Simulation summary

DFT (r2SCAN) run on polar orthorhombic HfO2 (space group No. 29), B interstitial, in the lowest form on its migration path (remark: a rival form or path lies close; not checked against measurements) finished: P_min (q = -1, EF at VBM), lowest principal value of the elastic dipole tensor Pij (P > 0 for expansion) = -1.5 eV, second-largest principal value of the elastic dipole tensor Pij at q = -1 with the Fermi level at the valence band edge (positive sign for expansion) = 10.6 eV, maximum eigenvalue of the elastic dipole tensor Pij for q = -1 and EF = E_VBM (positive = expansive) = 19.9 eV
hybrid DFT (HSE06) run on w-AlN, pair made of a Ge-on-Al substitution and a C-on-N substitution, in its lowest form at each charge (remark: not checked against measurements) finished: P_min (q = -2, EF at VBM), lowest principal value of the elastic dipole tensor Pij (P > 0 for expansion) = 8.2 eV, second-largest principal value of the elastic dipole tensor Pij at q = -2 with the Fermi level at the valence band edge (positive sign for expansion) = 20.9 eV, maximum eigenvalue of the elastic dipole tensor Pij for q = -2 and EF = E_VBM (positive = expansive) = 21.4 eV